r2SCAN predicts that Rh4IrZn in Pmmm has an elastic tensor component C11 of 474 GPa, an elastic tensor component C12 of 190 GPa, an elastic tensor component C13 of 135 GPa, an elastic tensor component C22 of 394 GPa, an elastic tensor component C23 of 207 GPa and an elastic tensor component C33 of 434 GPa.
r2SCAN predicts that Ba3Ga8 in Immm has an elastic tensor component C11 of 99.7 GPa, an elastic tensor component C12 of 23.6 GPa, an elastic tensor component C13 of 27.3 GPa, an elastic tensor component C22 of 63.9 GPa, an elastic tensor component C23 of 27.8 GPa and an elastic tensor component C33 of 89.9 GPa.
r2SCAN gives Ta8W2Mo in C2/m an elastic tensor component C11 of 359 GPa, an elastic tensor component C12 of 163 GPa, an elastic tensor component C13 of 167 GPa, an elastic tensor component C22 of 322 GPa, an elastic tensor component C23 of 179 GPa and an elastic tensor component C33 of 327 GPa.
r2SCAN predicts that Ti8MoBi2 in C2/m has an elastic tensor component C46 of 3.8 GPa.
r2SCAN predicts that Sc2MgFeC in P4/mmm has an elastic tensor component C11 of 224 GPa, an elastic tensor component C12 of 18.8 GPa, an elastic tensor component C13 of 37.4 GPa, an elastic tensor component C33 of 228 GPa, an elastic tensor component C44 of 74.1 GPa and an elastic tensor component C66 of 37.5 GPa.
r2SCAN predicts that Tm2NiSn6 in Cmmm has an elastic tensor component C11 of 139 GPa, an elastic tensor component C12 of 38.4 GPa, an elastic tensor component C13 of 61.2 GPa, an elastic tensor component C22 of 112 GPa, an elastic tensor component C23 of 37.7 GPa and an elastic tensor component C33 of 123 GPa.
r2SCAN predicts that HfZr4TiSi4 in P4/m has an elastic tensor component C16 of -1.7 GPa.
r2SCAN predicts that CaZrTi2O7 in P-1 has an elastic tensor component C11 of 264 GPa, an elastic tensor component C12 of 99.7 GPa, an elastic tensor component C13 of 133 GPa, an elastic tensor component C22 of 273 GPa, an elastic tensor component C23 of 131 GPa and an elastic tensor component C33 of 321 GPa.
r2SCAN gives Rb2Ca2Si3O9 in Pc an elastic tensor component C46 of 3.9 GPa.
r2SCAN predicts that Sm(HCO2)3 in R3m has an elastic tensor component C11 of 144 GPa, an elastic tensor component C12 of 75.2 GPa, an elastic tensor component C13 of 55.2 GPa, an elastic tensor component C33 of 136 GPa, an elastic tensor component C44 of 35.0 GPa and an elastic tensor component C14 of -9.1 GPa.
r2SCAN predicts that YAlS3 in R-3 has an elastic tensor component C15 of 16.0 GPa.
r²SCAN+rVV10 gives C14H14CuN4O8 in P-1 an elastic tensor component C11 of 54.1 GPa, an elastic tensor component C12 of 9.8 GPa, an elastic tensor component C13 of 26.3 GPa, an elastic tensor component C22 of 40.7 GPa, an elastic tensor component C23 of 14.0 GPa and an elastic tensor component C33 of 43.0 GPa.